First-principles data

β-Si3N4(0001) with surface group densities of 6.0 nm⁻² for NH2 and 6.0 nm⁻² for NH, etch step (*N)2(*NH)Si(CF3) + HF(g) + H2O(g) → (*N)2SiF(CF3) + *NH2 + H2O(g) (HF breaking the Si-N back bond (to *NH), with H2O as the proton's relay), periodic slab with a lateral area of 1.50 nm² by RPBE//r2SCAN+rVV10 (remark: not checked against measurements; a proton is already shared or passed in the adsorbed state) → energy of co-adsorption of both molecules prior to reaction (exothermic negative) -0.73 eV